Simulation summary

At the GGA-PBEsol level, molybdenum replacing palladium (MoPd) in palladium boride Pd2B (Pnnm) (on 1 of 16 sublattice sites) shows a substitution energy of 1.60 eV.